[PBEsol] ZrTiAs₂ (zirconium titanium arsenide) (R3m): D(E) averaged from about 0.2 eV below to about 0.2 eV above EF = 0.284 states/eV per atom, mean Fermi speed = 2.817 10⁵ m/s
[MS0] W4B3 (C2/m), (010) surface, 7.7 Å film: D(E) averaged from about 0.2 eV below to about 0.2 eV above EF = 0.553 states/eV per atom
[r2SCAN+SOC] HfRhCuZn (F-43m), (110) surface, 4.4 Å film: D(E) averaged from about 0.2 eV below to about 0.2 eV above EF = 0.729 states/eV per atom
[r²SCAN] intermetallic Ca₈PtIn₂(001) (C2/m), 20.2 Å film: D(E) averaged from about 0.2 eV below to about 0.2 eV above EF = 0.879 states/eV per atom
[PBEsol] SrZrPI (R3m), (11-20) surface, 6.0 Å film: D(E) averaged from about 0.2 eV below to about 0.2 eV above EF = 0.663 states/eV per atom
[MS-PBEl] intermetallic TiRh₃ (Pm-3m): D(E) averaged from about 0.2 eV below to about 0.2 eV above EF = 0.821 states/eV per atom, mean Fermi speed = 4.264 10⁵ m/s
[PBEsol+SOC] intermetallic RhPt₄, (110)-oriented slab, about 9 Å thick ({210} on the underlying cubic axes), with Pd for the outermost Pt: D(E) averaged from about 0.2 eV below to about 0.2 eV above EF = 1.634 states/eV per atom
[LDA] VTe₄ (vanadium telluride) (P4/nbm), isolated sheet, 1 layer: D(E) averaged from about 0.2 eV below to about 0.2 eV above EF = 0.264 states/eV per atom, largest atomic spin magnetic moment = 1.733 μB
[r²SCAN] MgMnRhPt, (110) film, about 9 Å thick, with Zn for the outermost Mg: D(E) averaged from about 0.2 eV below to about 0.2 eV above EF = 0.411 states/eV per atom, spin polarisation of the electronic states near the Fermi level = -0.65 %, largest atomic spin magnetic moment = 4.296 μB
[HSEsol] HfB (hafnium boride) (Cmcm), (100) face, 10.5 Å film: D(E) averaged from about 0.2 eV below to about 0.2 eV above EF = 0.308 states/eV per atom
[WC] intermetallic Ca₂ZnGa₆(110) (C2/m), 15.1 Å film: D(E) averaged from about 0.2 eV below to about 0.2 eV above EF = 0.357 states/eV per atom
[HSEsol+SOC] intermetallic VAu(010) (P2₁/m), 4.1 Å film: D(E) averaged from about 0.2 eV below to about 0.2 eV above EF = 0.401 states/eV per atom
[r²SCAN] UBiTe (uranium bismuth telluride) (P4/nmm), (001) face, 8.9 Å film: D(E) averaged from about 0.2 eV below to about 0.2 eV above EF = 0.921 states/eV per atom, spin polarisation of the electronic states near the Fermi level = 78.51 %, largest atomic spin magnetic moment = 2.705 μB
[PBEsol] V7Ru5 (Cmmm), (010) surface, 6.3 Å film: D(E) averaged from about 0.2 eV below to about 0.2 eV above EF = 1.011 states/eV per atom
[r²SCAN] Ge₂SnTe₄(110) (C2/m), 11.6 Å film: D(E) averaged from about 0.2 eV below to about 0.2 eV above EF = 0.180 states/eV per atom
[HSE06] intermetallic Ti₃NbFe₂(110) (P4/mmm), 6.2 Å film: D(E) averaged from about 0.2 eV below to about 0.2 eV above EF = 0.560 states/eV per atom
[r²SCAN] TiCoP (titanium cobalt phosphide) (Pnma), (010) face, 7.0 Å film: D(E) averaged from about 0.2 eV below to about 0.2 eV above EF = 0.827 states/eV per atom
[HSE06] RhPt₂B (rhodium platinum boride) (Pmmn), (100) face, 5.6 Å film (remark: doubtful: the cells may differ in a second way, such as a distortion that only some of them made, so their differences needn't come from the stated change): D(E) averaged from about 0.2 eV below to about 0.2 eV above EF = 0.518 states/eV per atom
[PBEsol] Mn₂LaGeSi(100) (I4mm), 8.0 Å film: D(E) averaged from about 0.2 eV below to about 0.2 eV above EF = 0.818 states/eV per atom, spin polarisation of the electronic states near the Fermi level = -14.33 %, largest atomic spin magnetic moment = 2.593 μB
[HSE06] intermetallic RuRh₄(10-11) (R-3m), 9.2 Å film: D(E) averaged from about 0.2 eV below to about 0.2 eV above EF = 0.927 states/eV per atom
[HSE06] intermetallic PtAg₂Cu₄(11-20) (R3m), 5.4 Å film: D(E) averaged from about 0.2 eV below to about 0.2 eV above EF = 0.271 states/eV per atom
[TM] In₃Te (indium telluride) (R-3m), (11-20) face, 4.1 Å film (remark: doubtful): D(E) averaged from about 0.2 eV below to about 0.2 eV above EF = 0.325 states/eV per atom
[HSE12] YScAgCu, (110) film, about 10 Å thick, with La for the outermost Y: D(E) averaged from about 0.2 eV below to about 0.2 eV above EF = 0.507 states/eV per atom
[r²SCAN] Sr₂N₂F(010) (C2/c), 6.3 Å film: D(E) averaged from about 0.2 eV below to about 0.2 eV above EF = 0.558 states/eV per atom
[rev-vdW-DF2] intermetallic Sr₂MgZn(110) (P4/mmm), 11.0 Å film (remark: doubtful): D(E) averaged from about 0.2 eV below to about 0.2 eV above EF = 0.932 states/eV per atom
[HSE06] Cr₂ZrS₄ (chromium zirconium sulfide), (001)-oriented slab, about 11 Å thick (on the ordered crystal's own axes): D(E) averaged from about 0.2 eV below to about 0.2 eV above EF = 0.286 states/eV per atom, spin polarisation of the electronic states near the Fermi level = 44.37 %, largest atomic spin magnetic moment = 3.296 μB
[vdW-DF3-opt2] intermetallic Zr₂TiNi(110) (P4mm), 6.5 Å film: D(E) averaged from about 0.2 eV below to about 0.2 eV above EF = 1.500 states/eV per atom
[BEEF-vdW] intermetallic Ag₇Cu₂ (C2/m): D(E) averaged from about 0.2 eV below to about 0.2 eV above EF = 0.267 states/eV per atom
[PBEsol] intermetallic La₆ZnGa₅(001) (Immm), 7.9 Å film: D(E) averaged from about 0.2 eV below to about 0.2 eV above EF = 1.212 states/eV per atom
[BLYP+SOC] AlB2-type CrB₂(10-11), 3.9 Å film: D(E) averaged from about 0.2 eV below to about 0.2 eV above EF = 0.469 states/eV per atom, largest atomic spin magnetic moment = 0.795 μB, magnitude of the largest atomic orbital magnetic moment = 0.005 μB
[r2SCAN+SOC] RuB (ruthenium boride) (Immm): D(E) averaged from about 0.2 eV below to about 0.2 eV above EF = 0.295 states/eV per atom, mean Fermi speed = 6.453 10⁵ m/s
[optPBE-vdW] intermetallic Sc₄ZrNi₅(110) (P4/mmm), 8.8 Å film: D(E) averaged from about 0.2 eV below to about 0.2 eV above EF = 0.779 states/eV per atom